First-principles data

MoIr₅Pt₂ [R3̄m] by r²SCAN → volume per atom 14.6 Å³/atom
RbInHfO4 [P21/m] by r²SCAN → volume per atom 17.4 Å³/atom
BeAl₂SiN₄ [Pc] by r²SCAN → volume per atom 9.3 Å³/atom
Li₂SrSiSe₄ [I4̄2m] by r²SCAN → volume per atom 23.7 Å³/atom
SrV₂F₁₂ [P2₁] by r2SCAN+U+rVV10 → volume per atom 13.8 Å³/atom
L11 PtAg [R3̄m] by r²SCAN → volume per atom 16.0 Å³/atom
GdAu₁₅Se₁₆ [P2/m] by r2SCAN+rVV10 → volume per atom 23.8 Å³/atom
NaCd₂₆Se₂₆At [R3m] by HSEsol → volume per atom 28.4 Å³/atom
CuIn₅Te₈ [P4̄2m] by r2SCAN+rVV10 → volume per atom 34.1 Å³/atom
ZrNiGe [Pnma] by r2SCAN+rVV10 → volume per atom 15.4 Å³/atom
ZnBe₃O₄ [I4̄2m] by r²SCAN → volume per atom 8.0 Å³/atom
Ir₂Ga [C2/m] by r²SCAN → volume per atom 14.1 Å³/atom